Within r²SCAN with spin–orbit coupling, electrons as charge carriers in SrHI in P4/nmm, no. 129 is found to have a thermopower S with 1e+18 carriers/cm³ at 300 K of -485 μV/K, a thermopower S with 1e+19 carriers/cm³ at 300 K of -292 μV/K, a thermopower S with 1e+20 carriers/cm³ at 300 K of -125 μV/K and a thermopower S with 1e+21 carriers/cm³ at 300 K of -40 μV/K.